First-principles data

At the PBEsol+D3(BJ) level, AgGa₃AsPSe₂ [Pmm2, #25] (1 + 1 superlattice) (remark: doubtful: it includes the strain energy of another functional's geometry) shows an energy of formation of -0.29 eV/atom.
According to optB88-vdW, Ni₂ZrTi [P1̄, #2] (4 + 4 superlattice) (remark: doubtful: it includes the strain energy of another functional's geometry) has an energy of formation of -0.44 eV/atom.
According to PET-OMat-S (machine-learned potential), Ca2ZnCdP2 [Cm] (1 + 1 superlattice) has an energy of formation of -0.72 eV/atom.
At the HSE06 hybrid DFT level, AgSbTe [Pnma, #62] (remark: doubtful: it includes the strain energy of another functional's geometry) shows an energy of formation of -0.11 eV/atom.
At the r2SCAN meta-GGA level, CoAlGe [P4/nmm, #129] (remark: doubtful: it includes the strain energy of another functional's geometry) shows an energy of formation of -0.27 eV/atom.
According to SevenNet-0 (machine-learned potential), CaIrPtSiGe [P2₁/m, #11] (2 + 2 superlattice) has an energy of formation of -0.86 eV/atom.
According to PBEsol+D3(BJ), MgSnN₂ [Cm, #8] (remark: doubtful: it includes the strain energy of another functional's geometry) has an energy of formation of -0.48 eV/atom.
At the r²SCAN-L level, LiMgYAg [I4̄m2, #119] (3 + 3 superlattice) (remark: doubtful: it includes the strain energy of another functional's geometry) shows an energy of formation of -0.08 eV/atom.